Simulation summary

Crystal	Space group	Method	Result
Ti2Mn3Si4	Cmce	r2SCAN	resistivity times mean free path along worst axis 25.5 ×10⁻¹⁶ Ω m²; spin polarisation of current 14 %
Sc4Ga3Sn	Pmm2, No. 25	r2SCAN	resistivity times mean free path along worst axis 25.6 ×10⁻¹⁶ Ω m²
SnTe	P63/mmc	r2SCAN+rVV10	resistivity times mean free path along worst axis 84.2 ×10⁻¹⁶ Ω m²
LiTi2O4	P2/m, No. 10	r2SCAN+U	resistivity times mean free path along worst axis 386 ×10⁻¹⁶ Ω m²; spin polarisation of current 23 %
La8Ru3Ir2	C2/m	r2SCAN	resistivity times mean free path along worst axis 57.0 ×10⁻¹⁶ Ω m²
Ta3AuN	Cmcm, No. 63	r2SCAN	resistivity times mean free path along worst axis 23.9 ×10⁻¹⁶ Ω m²
HfZrZn2	P4/mmm	r2SCAN	resistivity times mean free path along worst axis 42.5 ×10⁻¹⁶ Ω m²
CuTe3	R-3m, No. 166	r2SCAN+rVV10	resistivity times mean free path along worst axis 12.8 ×10⁻¹⁶ Ω m²
LaMgCoAl2	P4/mmm	r2SCAN	resistivity times mean free path along worst axis 105 ×10⁻¹⁶ Ω m²
Y4SiAsTe2	P2/m	r2SCAN+rVV10	resistivity times mean free path along worst axis 33.6 ×10⁻¹⁶ Ω m²